DFT results

According to harmonic transition-state theory on optB88-vdW//rev-vdW-DF2, the reaction RuCp2* → Ru(cyclo[CCHCHCHCH])(Cp)* + H* on Ru(0001) precovered with 7.5 NH per nm² (lateral cell area: 1.59 nm²) (remark: the same calculation in rev-vdW-DF2 missed its lab check on clean surfaces' barriers; may be too fast, as any rise to the separated fragments isn't counted) has a log10 of the rate constant of the forward reaction in s⁻¹ at 200 °C of 7.3, a log10 of the rate constant of the forward reaction in s⁻¹ at 300 °C of 8.3 and a log10 of the rate constant of the forward reaction in s⁻¹ at 400 °C of 8.9. At the harmonic transition-state theory on RPBE//rev-vdW-DF2 level, the reaction C2H6* → 2 CH3* on Mo(321) (remark: the reactant is unbound in this method, so this means little) shows a log10 of the rate constant of the forward reaction in s⁻¹ at 200 °C of -4.8, a log10 of the rate constant of the forward reaction in s⁻¹ at 300 °C of -1.8 and a log10 of the rate constant of the forward reaction in s⁻¹ at 400 °C of 0.3.